At the EAM (force field) level, CoPt2Ni in Pmmm, orthorhombic (remark: without LO-TO splitting) shows a highest optical phonon frequency at Γ of 245 cm-1.
At the GGA-PBE level, a Rb_Ba center in BaAl4 in I4/mmm, tetragonal (1 in every 5 substituted) shows an electronic DOS in a window of about ±0.4 eV centered on the Fermi energy of 0.275 states/eV per atom.
According to GGA-PBEsol, the (10-11) Co2Ni2Cu surface in R-3m, rhombohedral (slab thickness = 8.5 Å) has an average nearest-neighbor distance ⟨dNN⟩ of 2.381 angstrom, a separation of the film's two opposite outermost atomic planes of 7.695 angstrom and a minimum distance between any two atoms of 2.325 angstrom.
According to GGA-PBE, a (010) thin film of hafnium oxide (HfO2) (ca. 8 Å thick, outermost hafnium exchanged for zirconium) has a conduction band minimum below the vacuum level of 1.6 eV.
At the GGA-PBE level, Cd substituting for In (next to 1 As and 3 P) in In2PAs in R3m (1 in 14) shows a lattice parameter a of 4.278 angstrom and an average distance from the dopant site to its 4 nearest neighbors of 2.618 angstrom.
At the PET-MAD-S 1.6 (machine-learned potential) level, Zn4Sn2SiGeN8 in P1, triclinic shows an incompressibility of 166 GPa.
According to HSEsol, InGa2Al3As6 in P1, triclinic has a theoretical Eg of 1.5 eV.
At the GGA-PBEsol level, a Sn_Ga center (next to 1 As, 1 P and 2 Sb) in Ga2Al4As2PSb3 in Pm, monoclinic (1 in every 4 substituted) shows a lattice parameter a of 7.268 angstrom, a cell parameter along the b axis of 4.194 angstrom, a c of 10.20 angstrom, an average distance from the dopant site to its 4 nearest neighbors of 2.713 angstrom and a change in average atomic volume of 2.399 %.
According to GGA-PBE, an O_C center (next to 6 Ta) in HfTaAlC in P-3m1, trigonal (1 in every 8 substituted) (remark: doubtful) has a substitution energy of -0.5 eV.
At the GGA-PBEsol level, the (11-20) InGaSb2 surface in P3m1, trigonal (slab thickness = 4.5 Å) shows an average nearest-neighbor distance ⟨dNN⟩ of 2.649 angstrom, a separation of the film's two opposite outermost atomic planes of 3.027 angstrom and a minimum distance between any two atoms of 2.604 angstrom.
At the GGA-PBEsol level, a neutral V_S center in a sheet of Ge2SSe (32-atom simulation cell) shows a conduction band minimum below the vacuum level of 3.8 eV.
At the MACE-MPA-0 (machine-learned potential) level, SrCaCd2 in Fm-3m, cubic shows a formation energy per atom of -0.3 eV per atom.
According to HSE, a 2D form of rhombohedral antimony triiodide in R-3, rhombohedral (1 ML) has a theoretical lowest direct bandgap of 2.909 eV. Experiment gives bulk SbI3 (R-3) a band gap of 2.3 eV.
At the GGA-PBE level, the (001) NaCl-type yttrium antimonide surface (slab thickness = 12.2 Å) shows a WF of 4.1 eV.
At the GGA-PBEsol level, a Fe_Co center in costibite cobalt antimony sulfide in Pmn2_1, orthorhombic (1 in every 8 substituted) (remark: doubtful) shows an electronic DOS in a window of about ±0.4 eV centered on the Fermi energy of 0.306 states/eV per atom.
According to r²SCAN, ZnCdSi2Bi4 in I-4, tetragonal has an electronic DOS in a window of about ±0.4 eV centered on the Fermi energy of 0.072 states/eV per atom and an excess enthalpy over a mechanical mixture of I-42d CdSiBi2 and I-42d ZnSiBi2 of 6.656 meV/atom.
At the PBE+D3(BJ) level, a 2D form of TiPt2S2Se4 in Cm, monoclinic (2-layer stack) (remark: doubtful) shows a conduction band minimum below the vacuum level of 5.2 eV.
According to DFT-LDA, a 2D form of 1T-hafnium diselenide (4-layer stack) has a cleavage energy of 0.3 J/m².
At the r²SCAN level, a neutral P vacancy (next to 3 Os and 6 Ti) in TiOsP in P31m (27-atom cell, from the pure elements) shows an energy of formation of 3.6 eV.
At the GGA-PBE level, Li8SeS3 in Pm-3m shows an ε(0) of 8.
According to DFT-LDA, Zn4TeS2Se in Pm has an average volume per atom of 21 Å³ per atom.
According to DFT-LDA, the (11-20) surface plane of LiCAF (LiCaAlF6) in P312, trigonal (slab thickness = 10.0 Å) (remark: doubtful: it includes the strain energy of another functional's geometry) has a surface energy of 0.9 J/m².
At the r²SCAN level, the (0001) dhcp palladium surface (slab thickness = 15.8 Å) shows an electronic DOS in a window of about ±0.2 eV centered on the Fermi energy of 2.069 states/eV per atom.
According to GGA-PBEsol, Na2ZnHgAs2 in P-4m2, tetragonal has an average volume per atom of 22 Å³ per atom.